## ordered Sn0.625Ge0.375O (P4mm), biaxially strained by -2.4% in the (001) plane
rev-vdW-DF2 results
reciprocal of the direction-averaged inverse hole effective mass: 2.075 m₀
energy relative to the unstrained structure: 12.09 meV per atom
mean in-plane stress σ∥ (positive = tensile): -4.878 GPa

## Cr3Mo3Ge2 (R32)
PET-OMat-S (machine-learned potential) results
volume: 13.7 A^3/atom

## Zn2Cd3Se3Te2 (Cm)
DFT (r2SCAN) results
theoretical minimum vertical band gap: 0.900 eV

## Y3Tl (Pm-3m)
DFT-LDA results
remark: without LO-TO splitting
maximum zone-center phonon frequency (no LO-TO splitting): 178 cm-1

## CuCs2BrCl6 (I4/mmm)
DFT (PBEsol) results
formation energy per atom: -1.12 eV per atom

## La2SrBaN2O2 (R3m), ordered R3m structure with 30% unlike-atom pairs
SevenNet-l3i5 (machine-learned potential) results
formation energy per atom: -1.92 eV per atom

## BaSiP2O8 (C2/m)
r2SCAN+D3(BJ) results
theoretical electronic band gap: 6.25 eV

## Ge3Cl2Br4 (P-3m1), biaxially strained by +1.2% in the (0001) plane
GLLB-SC results
theoretical minimum vertical band gap: 3.824 eV